| formula | space group | case | method | remark | average electron effective mass [mₑ] |
|---|---|---|---|---|---|
| MgGeAl2In2O8 | Cm, #8 | - | DFT-PBEsol | - | 1.52 |
| In2Al2STe3 | P3m1, #156 | -1% (0001) biaxial strain | N12 | - | 0.19 |
| Pb2ScBiO6 | Fm-3m | - | AK13 | - | 0.49 |
| Cs2ScAgCl6 | Fm-3m, #225 | - | DFT (r2SCAN) | doubtful | 6.64 |
| As4Se2S3 | C2/c, #15 | under uniaxial strain of -1.2% in the [100] direction | HSE06+D3(BJ) | - | 0.51 |
| yttrium sulfide (Y2S3) | Fddd, #70 | +2% biaxial strain in (001), no Poisson relaxation | DFT (r2SCAN) | - | 0.52 |
| rhombohedral cadmium metastannate | - | under uniaxial strain of +1.2% in the [1-100] direction | r²SCAN+D3(BJ)-ATM | - | 0.20 |
| C5H5NO3S | P21/c, #14 | - | PBEsol+D3 | - | 2.41 |
| Cs4Mg2Cd2Sb3As | Fmm2, #42 | at 1.5 GPa | DFT (r2SCAN) | - | 0.23 |
| KGaC2O6 | R-3, #148 | - | DFT (r2SCAN) | - | 1.01 |
| K3AsP2 | C2/c, #15 | under uniaxial strain of +1.6% in the [100] direction | DFT (LDA) | - | 1.48 |
| MoSSe | Pm | - | GFN1-xTB (tight binding) | doubtful: it relaxed to a cell whose proportions differ from the given one's by over 8% | 0.87 |
| MgPb3SnTe5 | R-3m, #166 | ordering with R3m symmetry, 14% of pairs unlike | DFT (r2SCAN) | - | 0.20 |
| KLiNb2S6 | R3, #146 | +2% (10-10) biaxial strain | DFT (r2SCAN) | doubtful | 1.22 |
| K2Au4AsP | P1 | - | DFT-PBEsol | - | 0.37 |
| strontium orthovanadate (Sr3V2O8) | R-3m, #166 | +3% (0001) biaxial strain | mBJ | - | 3.04 |